Simulation summary

Crystal; Symmetry; System; Theory; Remark; Result
tetragonal AgCuCdSiTe4; I-4, no. 82; -; PBEsol; doubtful: the gap is so narrow that the bands may be inverted; hole eff. mass (directional harmonic avg.) 0.115 m0
monoclinic IrTaO4; P2/c, no. 13; -; PBEsol; -; "hole eff. mass (directional harmonic avg.) 1.501 m0; shear modulus (VRH average) 75.30 GPa; Young's modulus (Voigt–Reuss–Hill average) 204.8 GPa; Poisson's ratio from the Hill-averaged bulk and shear moduli 0.360; longitudinal wave velocity of the polycrystalline aggregate 5.588 km s⁻¹"
trigonal Pb3H4Br2; P-3m1, no. 164; -; r²SCAN; -; "hole eff. mass (directional harmonic avg.) 0.460 m0; shear modulus (VRH average) 8.51 GPa; Young's modulus (Voigt–Reuss–Hill average) 22.06 GPa; elastic constant C11 43.06 GPa; elastic constant C12 17.59 GPa"
rhombohedral Lu8O8H7F; R3m, no. 160; at 15 gigapascals; PBEsol; -; hole eff. mass (directional harmonic avg.) 1.178 m0
orthorhombic Mg3ZnSeS2Te; Fmm2, no. 42; -; r²SCAN; -; "hole eff. mass (directional harmonic avg.) 0.653 m0; energy relative to the Pmm2 ordering with 57% unlike pairs -10.43 meV per atom"
SrCaBi4O8; Cm; -; rev-vdW-DF2; doubtful; hole eff. mass (directional harmonic avg.) 2.215 m0
tetragonal AuAlGeSe4; I-4, no. 82; -; PBEsol; -; "hole eff. mass (directional harmonic avg.) 0.218 m0; shear modulus (VRH average) 20.94 GPa; Young's modulus (Voigt–Reuss–Hill average) 53.51 GPa; elastic constant C11 56.69 GPa; elastic constant C12 29.28 GPa"
monoclinic lanthanum yttrium oxide; P2/c, no. 13; -; PBEsol; doubtful; hole eff. mass (directional harmonic avg.) 1.155 m0
Cu3VS3Te; R3m; -; PBEsol; -; "hole eff. mass (directional harmonic avg.) 0.543 m0; shear modulus (VRH average) 27.35 GPa; Young's modulus (Voigt–Reuss–Hill average) 68.74 GPa; elastic constant C11 79.53 GPa; elastic constant C12 26.38 GPa"
NaAuCl4; C2/c; -; PBEsol; doubtful; hole eff. mass (directional harmonic avg.) 2.633 m0
monoclinic GaAl5P4As2; Cm, no. 8; +1% (001) biaxial strain; LDA; -; "hole eff. mass (directional harmonic avg.) 0.333 m0; strain energy per atom 1.951 meV per atom; average of the two in-plane principal stresses (tension taken as positive) 1.489 GPa"
tetragonal barium orthotitanate; I4/mmm, no. 139; -; r²SCAN; -; hole eff. mass (directional harmonic avg.) 1.311 m0
MgCd2ZnSe4; P1; -; r²SCAN; -; hole eff. mass (directional harmonic avg.) 0.378 m0
rhombohedral AsIn2AlO6; R3, no. 146; -; r²SCAN; -; hole eff. mass (directional harmonic avg.) 2.114 m0
rhombohedral LaFCl2; R3m, no. 160; uniaxial strain ε = +1.5% along [1-100]; PBEsol+D3; doubtful: it relaxed to a cell whose proportions differ from the given one's by over 8%; "hole eff. mass (directional harmonic avg.) 0.931 m0; strain energy per atom 1.306 meV per atom; uniaxial stress (tension positive) 1.275 GPa"
trigonal SnZn2SeTe2; P3m1, no. 156; -; r²SCAN; -; hole eff. mass (directional harmonic avg.) 0.324 m0
monoclinic HfSnGe2O8; C2/m, no. 12; -; revTPSS; -; hole eff. mass (directional harmonic avg.) 1.461 m0
orthorhombic InGaS3; Cmc2_1, no. 36; +1% strain along the [001] axis, no transverse cell relaxation; rev-vdW-DF2; -; "hole eff. mass (directional harmonic avg.) 0.775 m0; strain energy per atom 0.667 meV per atom; uniaxial stress (tension positive) 1.133 GPa"
monoclinic Cd5BeS3Te3; Cm, no. 8; -; LAK; -; hole eff. mass (directional harmonic avg.) 0.376 m0
orthorhombic Cu4InGaAl2S8; Amm2, no. 38; uniaxial strain ε = -2% along [100]; r²SCAN; -; "hole eff. mass (directional harmonic avg.) 0.590 m0; strain energy per atom 2.547 meV per atom; uniaxial stress (tension positive) -2.092 GPa"
trigonal CdB2O3F2; P31m, no. 157; -; rev-vdW-DF2; -; hole eff. mass (directional harmonic avg.) 1.878 m0
AgCN; R3m; +1% biaxial strain in the (11-20) plane; GLLB-SC; -; hole eff. mass (directional harmonic avg.) 1.865 m0
CsMg2Cd2As3; P-4m2; -; r²SCAN; -; "hole eff. mass (directional harmonic avg.) 0.443 m0; shear modulus (VRH average) 18.68 GPa; Young's modulus (Voigt–Reuss–Hill average) 46.52 GPa; elastic constant C11 79.57 GPa; elastic constant C12 14.00 GPa"
monoclinic C10H9BrClNO2; P2_1, no. 4; -; HSE06+D3; doubtful; hole eff. mass (directional harmonic avg.) 4.817 m0